SiO$_2$ (amorphous), one Cl2 molecule | PBE0-D3(BJ) on r2SCAN+rVV10 geometries (remark: not checked against measurements; a learned potential made the glass) | solution energy at the lowest site (from the free gas, negative if bound, median over 5 cells) -0.58 eV
amorphous hydrogenated silicon with 10 at.% hydrogen content (simulated as H$_{12}$Si$_{108}$), one CO2 molecule | r2SCAN+rVV10 (remark: not checked against measurements; a learned potential made the glass; for the intact gas, which may also react with the glass) | solution energy at the lowest site (from the free gas, negative if bound, median over 5 cells) -0.13 eV | solution energy at the lowest site with zero-point energy (from the free gas, negative if bound, median over 5 cells) -0.11 eV